formula & symmetry & method & result \\
\hline
MgPt₄ZnGa₂ & R-3m & r²SCAN & states at the Fermi level per eV per atom of its element (Pt 5d) 0.39; states at the Fermi level per eV per atom of its element (Zn 3d) 0.011; states at the Fermi level per eV per atom of its element (Ga 4s) 0.092; states at the Fermi level per eV per atom of its element (Ga 4p) 0.41 \\
YNiIr₂B₂ & Cmmm & r²SCAN & states at the Fermi level per eV per atom of its element (Y 4d) 0.22; states at the Fermi level per eV per atom of its element (Ni 3d) 0.22; states at the Fermi level per eV per atom of its element (Ir 5d) 0.39; states at the Fermi level per eV per atom of its element (B 2p) 0.15 \\